Calculated properties

TaTiO4 (Cmmm) (under biaxial strain of -1.5% in the (100) plane) was studied in PBE, where its mean atomic volume equals 11 Å³/atom.

Within PBE, MnAl3BC2 (P63/mmc) is found to have a mean atomic volume of 11 Å³/atom.